{"formula": "Hf3Co2Ga4", "sg": "P-6, no. 174", "case": "tin dopant on a gallium site (9-fold site), 12.5% Sn doping", "xc": "LDA", "average DOS within approximately ±0.4 eV of the Fermi level [states/eV per atom]": 0.468}
{"formula": "Mn6Co5Ni", "sg": "Immm, no. 71", "case": "neutral missing manganese atom (next to 7 Co and 1 Ni), 24-atom host supercell", "xc": "PBEsol", "average DOS within approximately ±0.4 eV of the Fermi level [states/eV per atom]": 0.987, "DOS spin polarization near EF [%]": 54.08, "net magnetic moment of the simulation cell (spin only) [μ_B]": 43.62, "maximum local spin moment [μ_B]": 2.803}
{"formula": "MnCo2Al", "sg": "Fm-3m", "case": "Pt substituting for Co, 1 in 16", "xc": "rVV10", "average DOS within approximately ±0.4 eV of the Fermi level [states/eV per atom]": 0.546, "DOS spin polarization near EF [%]": 76.62, "net magnetic moment of the simulation cell (spin only) [μ_B]": 33, "maximum local spin moment [μ_B]": 2.625}
{"formula": "Mo3Ru5", "sg": "P-6m2", "case": "Fe substituting for Mo (site 2 of 2), 16.7% Fe", "xc": "r2SCAN+rVV10", "average DOS within approximately ±0.4 eV of the Fermi level [states/eV per atom]": 0.925}